At the RPBE level, an isolated Mo atom adsorbed on Ta(110) covered by two pseudomorphic Ti overlayers (remark: the same calculation in r2SCAN+rVV10 missed its lab check on metal adatoms; the added element's arrangement is assumed) shows an adsorption energy from the free atom (negative if bound) of -4.073 eV. At the r²SCAN level, an unsupported (0001) film with a thickness of 1.3 nm, made of TaN (P-6m2) (9 atomic layers, both faces Ta-terminated, with 6.7 Cl atoms/nm² adsorbed in an ordered layer on the top face, 300 K, current along [1-100]) (remark: not checked against measurements; a slightly lower magnetic state may exist; the adsorbed atoms are so close that they probably repel and overlap) shows a ballistic conductance per width of 4.76 G₀/nm, a ballistic conductance per cross-sectional area of 0.284 ×10¹⁵ S/m², a ratio to the bulk's ballistic conductance per area of 7.93 and a ratio to the bulk's conductivity (at the same constant relaxation time) of 6.46. At the HSE level, In_{C} in C (Fd-3m) (charge 0, spin 1/2, about C3v symmetry, nucleus: C with 3 C at 1.49 to 1.51 Å and 1 In at 1.89 Å, 3.11 Å from the atom with the most spin, mean of 3 alike) shows a principal ¹³C hyperfine value (smallest in size) of -2.75 MHz, a principal ¹³C hyperfine value (middle in size) of -3.07 MHz, a principal ¹³C hyperfine value (largest in size) of 13.4 MHz and a core-polarization part of the isotropic ¹³C hyperfine coupling of -6.00 MHz. According to PBEsol on HSE06 geometries, the F_{O}–Al_{Sn} complex in rutile SnO2 (charge +1, spin 1/2, about Cs symmetry) has a net spin on all the Al atoms of -0.01 electrons, a net spin on all the F atoms of 0.00 electrons, a net spin on all the O atoms of 1.03 electrons and a net spin on all the Sn atoms of -0.03 electrons. According to HSE06 on r2SCAN geometries, an O atom (bonded to 2 Ga and 1 Zn; 3.45 Å from the defect) at an O vacancy holding one H (charge +1; as H on metal; the missing O was bonded to 2 Ga and 1 Zn; nearest metals Ga at 1.8 Å, Ga at 2.2 Å, Zn at 2.4 Å, Ga at 2.9 Å and Ga at 3.1 Å) in amorphous gallium zinc oxide with an atomic Ga:Zn ratio of 5:1 (remark: such values missed their lab check; a learned potential made the glass) has a quadrupole coupling C_Q of ¹⁷O of -5.57 MHz. According to RPBE on r2SCAN geometries, Cr_{Au} in Au (Fm-3m) (remark: not checked against measurements) has a solution energy (against bulk Cr) of -0.01 eV. According to r²SCAN, Ir replacing W at the peak of the γ-surface path for a 1/2[11-1] displacement on (112) in W (Im-3m) (remark: not checked against measurements) has a segregation energy (on the site nearest the fault plane, negative if bound) of -1.338 eV. At the HSE level, Ca_{Al} in ordered Sc0.125Al0.875N (Cm) (an ordered alloy, on the 2a site with 4 N neighbours at a mean 1.91 Å, with the pure elements as reservoirs) (remark: not checked against measurements) shows a formation energy with Fermi level in mid gap of 2.50 eV, a most stable charge with Fermi level in mid gap of -1 e, a formation energy with Fermi level at valence band top (charge +1) of 3.68 eV, a formation energy with Fermi level at valence band top (charge 0) of 4.13 eV and a formation energy with Fermi level at valence band top (charge -1) of 5.17 eV. At the ωB97M-V/SMD//B3LYP-D4 level, the third transition state in the aqueous cleavage of the Si-O bond of Si(OH)3-OB(OH)3⁻ (a cluster model of borosilicate glass) by water (helped by NH3) (3 further explicit waters, etchant at 1 mol/L, associative path; at this point: Si-O breaks) shows a Si-O Wiberg bond order (bond to the leaving group) of 0.21, an intrinsic atomic orbital charge on the central Si of 1.89 e and an intrinsic atomic orbital charge on the leaving O of -0.76 e. According to r²SCAN, one helium atom introduced into the amorphous Ru50Ta50 structure (in one cell, at the highest saddle of the easiest endless path, with nearby atoms Ta 2.00, Ta 2.01, Ta 2.25, Ta 2.36, Ta 2.53 Å away, without zero-point energy) (remark: not checked against measurements; for H in metallic glasses such barriers are mostly above the measured ones; a learned potential made the glass) has an activation energy of permeation (per atom, from He gas) of 4.15 eV and an activation energy of diffusion of 1.29 eV. At the RPBE level, a Zn monomer on Al(111) (remark: the same calculation in r2SCAN+rVV10 missed its lab check on barriers) shows a hopping diffusion barrier in the easiest direction of 0.049 eV. According to optB88-vdW//rev-vdW-DF2, the reaction Al(CH3)3* + RuCl2(CO)3* → Al(CH3)3Cl* + RuCl(CO)3* on Al/Ru-terminated RuAl(110) (remark: the same calculation in rev-vdW-DF2 missed its lab check; only an estimate, as no saddle converged) has an activation barrier from the separately adsorbed reactants of 3.72 eV. According to RPBE ΔSCF on r2SCAN+rVV10 geometries, a Br atom (bonded to Si of the surface) of reacted TiBr4 (split into Br3Ti (on Ni and Si) and Br (on Si)) on bare NiSi(010), in the setting Pnma, whose b is the shortest axis (coverage 0.89 per nm²) (remark: not checked against measurements; the thin slab distorts; the surface is metastable, as it has a lower form; other products may be lower) has a core-level Br 3d5/2 binding-energy shift (relative to Br bonded to Ti in gaseous TiBr4, after adding the adsorbate-free surface's work function) of -2.52 eV. According to r2SCAN+rVV10, single Re atom on freestanding 1T-HfSe2 monolayer with two Se vacancies at nearest sites on opposite faces (remark: this method missed its lab check; may not be converged; the empty opening is metastable) has a binding energy (at its deepest site, against the free atom, positive if bound) of 5.92 eV, an energy relative to the free atom (at the transition state for passing through) of -4.70 eV, an energy relative to bulk Re (at its deepest site) of 2.04 eV, an energy relative to bulk Re (at the transition state for passing through) of 3.26 eV, an energy relative to an adatom on the pristine sheet (at its deepest site) of -2.27 eV and an energy relative to an adatom on the pristine sheet (at the transition state for passing through) of -1.05 eV. At the r²SCAN level, an In atom (bonded to 5 O; 2.61 Å from the defect) at interstitial H (charge -1; as a hydroxyl; nearest metals Ga at 2.5 Å, Ga at 2.6 Å, In at 2.6 Å, Ga at 2.8 Å and In at 2.8 Å) in amorphous indium gallium oxide with an atomic In:Ga ratio of 1:2 (remark: not checked against measurements; a learned potential made the glass; metals trap two of the electrons, and in HSE06 such forms are almost never as stable as charge +1; includes a lasting rearrangement of the glass; without the cell's charged background, about 0.2 eV higher per unit of positive charge; with the core hole its sign may differ) shows an initial-state In 1s binding-energy shift (relative to its element's mean in the defect-free film) of 0.09 eV and an initial-state In 1s binding-energy shift (relative to the same atom without the defect) of 0.09 eV. At the GGA-PBEsol level, layered h-AlN (constrained flat) with 18.8 cat.% Mg and charge-compensating nitrogen vacancies (6.25% of N sites) (stress-free, one quasi-random Al39Mg9N45 cell) (remark: not checked against measurements) shows an energy relative to the wurtzite phase of 62.8 meV per formula unit.